DFT results

crystal  space group  case  theory  result
NiHg4  Im-3m, No. 229  at 4.5 GPa  DFT (PBEsol)  volume 21 Å^3/atom
Sn2CSi5  Cm, No. 8  -  DFT (PBE)  ⟨dNN⟩ (C site, 4-fold coordination) 2.080 Å